[WC] Mg2Mn2Se3Te in Fmm2 (remark: not the ground state; doubtful: it includes the strain energy of another functional's geometry): mixing energy relative to MgMnTe2 and MgMnSe2 in the P-4m2 structure = 8.894 meV per atom